First-principles data

According to transition-state theory on rev-vdW-DF2//r2SCAN+rVV10, the reaction MoCp2H2 → MoH(C5H5)2* + H* (MoCp2H2 = bis(cyclopentadienyl)dihydridomolybdenum) on bare (110) face of molybdenum (lateral cell area 1.12 nm², under 10 Pa of gas) (remark: this method missed its lab check on sticking probabilities; a lower path may exist; the saddle may be that of another motion) has a log10 of the fraction of impinging molecules that react at 250 °C of 0.0. At the transition-state theory on rev-vdW-DF2//r2SCAN+rVV10 level, the reaction [C4H9S]* + Ru(dmbd)(CO)3 → [C4H9S]Ru(dmbd)(CO)2* + CO (Ru(dmbd)(CO)3 = tricarbonyl(2,3-dimethylbutadiene)ruthenium) at a full inhibitor layer of butanethiol (bound by BuSH → C4H9S* + ½ H2; 5.6 per nm²), less one molecule per cell, on bare TiN(100) (1.78 nm² cell, gas at 10 Pa) (remark: not checked against measurements; from a constrained structure, not a true saddle; the reference layer relaxed to a lower form; with estimated vibrations) shows a log10 of the fraction of impinging molecules that react at 250 °C of -32.9. According to transition-state theory on rev-vdW-DF2//r2SCAN+rVV10, the reaction MoO2Cl2 → MoO2Cl* + Cl* at a full inhibitor layer of bis(dimethylamino)dimethylsilane (bound by SiMe2(NMe2)2 → SiC4H12N* + C2H6N*; 1.3 per nm²) on bare (110) face of tungsten (lateral cell area 1.48 nm², under 10 Pa of gas) (remark: not checked against measurements; an upper limit; with estimated vibrations) has a log10 of the fraction of impinging molecules that react at 400 °C of 0.0.